Calculated properties

1. Si(111) with a full layer of F, one on each top Si atom, etch step (*Si)3Si• + HBr(g) → (*Si)3SiBr + H(g) (the dangling bond taking Br from HBr), 1.15 nm² slab cell: r2SCAN+rVV10 new silicon–bromine bond length in the product 2.22 Å
2. (0001)-oriented 4H-SiC whose topmost Si atoms each carry one OH, etch step (*C)3Si(OH) + HBr(g) → (*C)2SiBr(OH) + *CH (HBr breaking the Si-C back bond), A_cell = 0.98 nm²: r2SCAN+rVV10 (remark: on the hexagonally stacked one of this polytype's two terraces) interatomic distance between the newly bonded Si and Br atoms in the product 2.31 Å, interatomic distance between the newly bonded C and H atoms in the product 1.09 Å
3. Si0.5Ge0.5(100) fully covered by OH–Si–Ge–H dimers, with the adsorbates on alternating sides of the row, etch step (*Ge)(*GeH)(*Si)Si(OH) + HBr(g) → (*Ge)(*GeH)SiBr(OH) + *SiH (HBr breaking the Si-Si back bond), central Si, starting bonds to O/Si/Ge/Ge = 1.66/2.36/2.40/2.47 Å, dissociation of the 2.36 Å bond, 1.22 nm² per cell: r2SCAN+rVV10 (remark: one random arrangement of the alloy; other bonds change too) interatomic distance between the newly bonded Si and Br atoms in the product 2.33 Å, interatomic distance between the newly bonded Si and H atoms in the product 1.50 Å